Calculated properties

compound  space group  system  theory  remark  nearest-neighbour distance dNN of Ta (neighbour: Se), charge +5 [angstrom]
arsenic selenide  #12  interstitial Ta atom (Ta(i))  DD-RSH-CAM  the guest may have taken a host atom's site  2.51